DFT results

compound; case; functional; ground-state Bader charge of Hf [e]; shift in the QTAIM atomic charge of Hf from its value in the defect-free crystal [e]
monoclinic hafnium dioxide; silicon–vacancy defect pair (Si(Hf)–V(O)), charge -2, on the O site with 3 Hf at 2.04 to 2.14 Å, atom: Hf with 6 O at 2.04 to 2.27 Å and 1 Si at 2.81 Å, 2.2 Å from the defect; r2SCAN; 2.34; -0.31